| compound | symmetry | case | method | remark | result | observed |
|---|---|---|---|---|---|---|
| tetragonal Ta4Ru3Al | P4/mmm, #123 | - | HISS | - | electronic density of states near the Fermi level (within about 0.2 eV) 0.395 states/eV per atom | - |
| orthorhombic Cu2ZnSiS4 | Pmn2_1, #31 | +2.25% uniaxial strain along [001], other dimensions held | GW (G₀W₀@r2SCAN) | - | calculated band gap 2.16 eV | unstrained Cu2ZnSiS4 (orthorhombic, wurtzite-derived, Pmn21): band gap 3.04 eV |
| K3Sc3Se2STe3 | Cm | - | PBEsol | - | ε∞ (isotropic average) 7.990; isotropically averaged refractive index n(λ → ∞) 2.827 | - |
| tetragonal TiNbGa6 | P4/mmm, #123 | - | PBEsol | - | average volume per atom 15.3 Å³/atom | - |
| 1T-HfSe2 | P-3m1 | at 1 GPa | LDA | without LO-TO splitting | highest optical phonon frequency at Γ 225 cm⁻¹ | - |
| rhombohedral Ca2AuO2Cl | R-3m, #166 | - | HSEsol | - | calculated band gap 4.03 eV | - |
| rhombohedral In2Al2P3As | R3m, #160 | - | HSE06 | - | minimum optical phonon frequency ω_min at the Γ point (imaginary modes negative) 43.75 cm⁻¹ | - |
| α-cristobalite SiO2 | P41212 | -1% biaxial strain in the (100) plane | PET-OMat-S (machine-learned potential) | - | strain-induced change in total energy 0.422 meV/atom; avg. in-plane stress (+ = tension) -0.471 GPa | - |
| trigonal CaMn2P2 | P-3m1, #164 | +1.5% uniaxial strain along [0001] | HISS | - | net magnetization 2.00 μB per atom | - |
| orthorhombic K2AgSb | Cmcm, #63 | -2.25% uniaxial strain along [100] | B3PW91 | - | calculated band gap 2.11 eV | - |
| monoclinic Y2SeS2 | C2/c, #15 | - | HSE06 | - | calculated band gap 2.31 eV | - |
| cubic Ba2AlTaO6 | Fm-3m, #225 | - | QSGW | - | calculated band gap 6.33 eV | - |
| hexagonal diamond Si | P63/mmc | -1% biaxial strain in the (11-20) plane | PBEsol | - | strain-induced change in total energy 2.697 meV/atom; avg. in-plane stress (+ = tension) -2.166 GPa | - |
| MnTe | Cmc21 | - | r²SCAN | - | calculated band gap 1.97 eV | MnTe (NiAs type, P63/mmc): band gap 1.3 eV |
| InGa5Bi6 | P3m1 | at 2 GPa | rev-vdW-DF2 | - | calculated band gap 0.00 eV | - |
| rhombohedral GeSi13 | R3m, #160 | - | HSE06 | - | calculated smallest direct gap 2.087 eV; harmonic mean of the directional hole effective masses 0.223 m0 | - |
| orthorhombic Ti2Pb | Cmcm, #63 | - | r²SCAN | - | ρ 8.800 g/cm^3; mean NN distance 2.890 Å; a-axis length 3.635 Å; lattice parameter b 13.91 Å; c lattice constant 4.521 Å; average Pb-site bond length (12 nearest neighbors) 3.056 Å | - |
| tetragonal AgBiOSe | P4/nmm, #129 | - | mBJ | - | electron band mass 0.26 m0 | - |
| Ti2SeS | Imma | on the lattice of Zr2SeS | PET-OMat-S (machine-learned potential) | without LO-TO splitting | highest optical phonon frequency at Γ 298 cm⁻¹ | - |
| orthorhombic Al3NPAs | Imm2, #44 | at 7.5 GPa | PET-MAD-S 1.6 (machine-learned potential) | - | Tr(κL)/3 at 300 K 36.30 W/mK; average κL at 300 K (isotopically pure) 36.30 W/mK | - |
| tetragonal W2SiP | P4mm, #99 | - | PET-OMat-S (machine-learned potential) | - | bulk modulus B 230 GPa | - |
| orthorhombic LiGaSeS | I2_12_12_1, #24 | +1.5% biaxial strain in the (001) plane | CHGNet 0.3.0 (machine-learned potential) | - | strain-induced change in total energy 0.671 meV/atom; avg. in-plane stress (+ = tension) 0.324 GPa | - |
| rhombohedral V2AlC | R3m, #160 | - | PET-OMat-S (machine-learned potential) | without LO-TO splitting | highest optical phonon frequency at Γ 698 cm⁻¹ | - |
| AlB2N3 | Cmc21 | at 8 GPa | r²SCAN | - | a-axis length 2.699 Å; lattice parameter b 14.53 Å; c lattice constant 4.313 Å; ρ 3.560 g/cm^3; mean NN distance 1.598 Å; shortest bond length from B to its first coordination sphere 1.549 Å | - |
| trigonal Cu2Al3 | P-3m1, #164 | on the lattice of Ru2Al3 | optPBE-vdW | without LO-TO splitting | highest optical phonon frequency at Γ 316 cm⁻¹ | - |
| orthorhombic MgCdZn2 | Cmmm, #65 | - | HSE06 | doubtful: it includes the strain energy of another functional's geometry | formation enthalpy 0.03 eV atom⁻¹ | - |
| orthorhombic HfTi3CN | Amm2, #38 | - | PBEsol | - | minimum optical phonon frequency ω_min at the Γ point (imaginary modes negative) 80.93 cm⁻¹ | - |
| PdPtAgGa | I4/mmm | -1% biaxial strain in the (001) plane | r²SCAN | - | a-axis length 4.084 Å; c lattice constant 14.58 Å; ρ 13.08 g/cm^3; mean NN distance 2.656 Å; shortest bond length from Pd to its first coordination sphere 2.617 Å; largest Pd–ligand distance in the first coordination shell 3.198 Å | - |
| rhombohedral BeZn4S4Se | R3m, #160 | - | PET-OMAD-S+D3(BJ) (machine-learned potential) | - | minimum optical phonon frequency ω_min at the Γ point (imaginary modes negative) 42.63 cm⁻¹ | - |
| monoclinic Rb2BiSbO4 | C2, #5 | +3% uniaxial strain along [100] | HSE06 | - | calculated band gap 2.99 eV | - |
| cubic Pt6SnSb | Fm-3m, #225 | - | PBEsol | - | minimum optical phonon frequency ω_min at the Γ point (imaginary modes negative) -49.57 cm⁻¹ | - |
| orthorhombic Sc4BS3 | Cmmm, #65 | - | LDA (VWN) | - | electronic density of states near the Fermi level (within about 0.2 eV) 0.285 states/eV per atom | - |